DFT results

Task: estimate the N12-SX result for Zn6S2Te3Se (space group P1) (remark: doubtful: it includes the strain energy of another functional's geometry).
Answer: enthalpy of mixing ΔH_mix from the Cc end members Zn3SSe2 and Zn3STe2 8.420 meV per atom

Q: What does N12-SX give for Zn3STeSe (space group Cc, No. 9) (remark: doubtful: it includes the strain energy of another functional's geometry)?
A: The enthalpy of mixing ΔH_mix from the Cc end members Zn3SSe2 and Zn3STe2 is 9.757 meV per atom.

Task: estimate the N12-SX result for Zn6S2TeSe3 (space group P1, No. 1) (remark: doubtful: it includes the strain energy of another functional's geometry).
Answer: enthalpy of mixing ΔH_mix from the Cc end members Zn3SSe2 and Zn3STe2 9.336 meV per atom